First-principles data

One impact of a neutral 25 eV Kr atom on molybdenum (110) with 0.5 monolayer of adsorbed oxygen in threefold hollow sites, forming a (2×1) superstructure (incident along the normal, on a line that passes 0.97 Å from Mo 0.1 Å below the top and 1.70 Å from Mo at the top, slab at 0 K) was studied in RPBE molecular dynamics (remark: not checked against measurements; one trajectory, not a mean), where its largest depth attained by Kr along the inward normal from the uppermost host atom (negative above it) equals -0.95 angstrom and its maximum energy imparted to any substrate atom equals 9.44 eV.